Q: What does GGA-PBEsol give for neutral antisite cadmium on the tellurium sublattice (CdTe) (next to 4 Cd) in ordered Cd0.75Zn0.25S0.5Te0.5 (P3m1) (supercell size: 32 atoms, reference: pure elements)?
A: The defect formation enthalpy ΔHf is 2.6 eV.

Task: estimate the r2SCAN+D3(BJ) result for a neutral Mg vacancy (next to 2 La, 10 Mg and 2 Sc) in Mg6LaSc (P4/mmm) (32-atom cell, from the pure elements).
Answer: defect formation enthalpy ΔHf 1.2 eV

Task: estimate the PET-OMAD-S (machine-learned potential) result for neutral interstitial lanthanum (La_i) in Ag1 Bi1 La2 (P4/mmm) (supercell size: 32 atoms, reference: pure elements).
Answer: defect formation enthalpy ΔHf 1.5 eV

Task: estimate the GGA-PBEsol result for neutral interstitial silicon (Si_i) in Ba1 Mg2 Pt1 Si1 (I4mm) (supercell size: 25 atoms, reference: pure elements).
Answer: defect formation enthalpy ΔHf 0.7 eV

Task: estimate the MACE-MPA-0 (machine-learned potential) result for neutral antisite iron on the cobalt sublattice (FeCo) (next to 4 Fe, 5 Ni and 3 Pt) in Co2 Fe3 Ni4 Pt3 (Pm) (supercell size: 24 atoms, reference: pure elements).
Answer: defect formation enthalpy ΔHf -0.1 eV

Q: What does PET-OMat-S (machine-learned potential) give for a neutral vacant aluminum site (VAl) in Al1 Ca4 Cu3 (Pmm2) (supercell size: 32 atoms, reference: pure elements)?
A: The defect formation enthalpy ΔHf is 0.7 eV.

Q: What does r²SCAN give for a neutral vacant chromium site (VCr) in Ag2 Cr1 O2 (P-3m1) (supercell size: 35 atoms, reference: pure elements) (remark: doubtful)?
A: The defect formation enthalpy ΔHf is 5.9 eV.

Q: What does GGA-PBEsol give for neutral antisite sulfur on the indium sublattice (SIn) (next to 1 In, 1 S and 2 Te) in ordered InTe0.5S0.5 (Pmn2_1) (supercell size: 32 atoms, reference: pure elements)?
A: The defect formation enthalpy ΔHf is 1.7 eV.

Q: What does HSE give for a neutral vacant arsenic site (VAs) (site 2 of 4) in As4 Ga2 In5 P3 (Cm) (supercell size: 42 atoms, reference: pure elements) (remark: doubtful: it includes the strain energy of another functional's geometry)?
A: The defect formation enthalpy ΔHf is 2.9 eV.

Q: What does SevenNet-l3i5 (machine-learned potential) give for a neutral H interstitial in K2Ca2PAs (P4mm) (24-atom cell, from the pure elements)?
A: The defect formation enthalpy ΔHf is 0.6 eV.

Q: What does MACE-MPA-0+D3(BJ) (machine-learned potential) give for a neutral Te-on-Au antisite defect in AuK5O2Te (P4/mmm, No. 123) (36 atoms per supercell, pure elements as reference)?
A: The defect formation enthalpy ΔHf is -0.9 eV.

Task: estimate the GGA-PBEsol result for neutral antisite silicon on the manganese sublattice (SiMn) in Sr2MnSi2O7 melilite (supercell size: 48 atoms, reference: pure elements).
Answer: defect formation enthalpy ΔHf 1.1 eV

Task: estimate the GGA-PBEsol result for a neutral vacant antimony site (VSb) in S1 Sb2 Sc3 (P-3m1) (supercell size: 24 atoms, reference: pure elements).
Answer: defect formation enthalpy ΔHf 2.7 eV

Task: estimate the SevenNet-0 (machine-learned potential) result for a neutral oxygen interstitial (O_i) in Al2 C2 N1 Ti5 (R-3m) (supercell size: 40 atoms, reference: pure elements).
Answer: defect formation enthalpy ΔHf -2.9 eV

Task: estimate the rVV10 result for a neutral Nb vacancy in NbCuSe2 (P63mc) (32-atom cell, from the pure elements) (remark: doubtful: it includes the strain energy of another functional's geometry).
Answer: defect formation enthalpy ΔHf 2.4 eV

Task: estimate the r²SCAN result for a neutral vacant gallium site (VGa) (site 4 of 7) in Ga7 P6 Sb1 (R3m) (supercell size: 42 atoms, reference: pure elements).
Answer: defect formation enthalpy ΔHf 4.4 eV